Computed values

Formula & Space group & Functional & Result \\
\hline
CdZnGe2P4 & I-4 & r2SCAN & mean Bader basin volume (Cd) 20.7 Å³; mean Bader basin volume (Zn) 14.8 Å³; mean Bader basin volume (Ge) 16.8 Å³; mean Bader basin volume (P) 25.1 Å³ \\
ZrFeNiSi2 & I-4m2 & r2SCAN & mean Bader basin volume (Zr) 13.7 Å³; mean Bader basin volume (Fe) 12.8 Å³; mean Bader basin volume (Ni) 13.0 Å³; mean Bader basin volume (Si) 14.5 Å³ \\
Sr2CdTcO6 & P-1 & r2SCAN & mean Bader basin volume (Sr) 16.5 Å³; mean Bader basin volume (Cd) 13.4 Å³; mean Bader basin volume (Tc) 8.8 Å³; mean Bader basin volume (O) 13.3 Å³ \\
C12H24N6O6S4 & P-1 & r2SCAN+rVV10 & mean Bader basin volume (C) 9.2 Å³; mean Bader basin volume (H) 4.4 Å³; mean Bader basin volume (O) 16.7 Å³; mean Bader basin volume (N) 17.0 Å³; mean Bader basin volume (S) 16.4 Å³ \\
K2Sb2(SO4)F6 & P2_1/c & r2SCAN & mean Bader basin volume (K) 19.7 Å³; mean Bader basin volume (Sb) 18.7 Å³; mean Bader basin volume (S) 3.5 Å³; mean Bader basin volume (O) 16.1 Å³; mean Bader basin volume (F) 16.2 Å³ \\
Mg3Pd12Sn & P4/mmm & r2SCAN & mean Bader basin volume (Mg) 5.4 Å³; mean Bader basin volume (Pd) 17.9 Å³; mean Bader basin volume (Sn) 15.2 Å³ \\
LaPd4CuSb2 & R-3m & r2SCAN & mean Bader basin volume (La) 22.5 Å³; mean Bader basin volume (Pd) 19.2 Å³; mean Bader basin volume (Cu) 11.4 Å³; mean Bader basin volume (Sb) 21.6 Å³ \\
Dy2HfS5 & Pnma & r2SCAN & mean Bader basin volume (Dy) 15.2 Å³; mean Bader basin volume (Hf) 12.1 Å³; mean Bader basin volume (S) 23.7 Å³ \\
NaOsF6 & Fm-3m & r2SCAN & mean Bader basin volume (Na) 8.2 Å³; mean Bader basin volume (Os) 10.5 Å³; mean Bader basin volume (F) 16.7 Å³ \\
TaNi3Se4 & P-43m & r2SCAN & mean Bader basin volume (Ni) 14.3 Å³; mean Bader basin volume (Ta) 14.1 Å³; mean Bader basin volume (Se) 27.8 Å³ \\
Sr2OsN4 & P2_1/m & r2SCAN & mean Bader basin volume (Sr) 17.7 Å³; mean Bader basin volume (Os) 12.9 Å³; mean Bader basin volume (N) 18.1 Å³ \\
Ti2RhPd & I4/mmm & r2SCAN & mean Bader basin volume (Ti) 10.2 Å³; mean Bader basin volume (Rh) 20.5 Å³; mean Bader basin volume (Pd) 19.3 Å³ \\